Calculated properties

Task: estimate the PBEsol (partly with r²SCAN force constants) + T-matrix and Boltzmann transport result for the point defect Fe_Si in 4H-SiC (4H polytype, hexagonal (h) Si site, charge +2, 2 unpaired electrons, no free-carrier scattering, 1e20 defects/cm³) (remark: the same calculation in r2SCAN missed its lab check on dopants that give free carriers; the defect's scattering is probably a little low; leaves out scattering by the defect's spin or reorientation; from a small supercell, whose images affect the defect strongly; sensitive to a small gap between the defect's levels).
Answer: lattice thermal conductivity perpendicular to the c axis at room temperature 228 W m⁻¹ K⁻¹ and phonon thermal conductivity parallel to the c-axis at room temperature 205 W m⁻¹ K⁻¹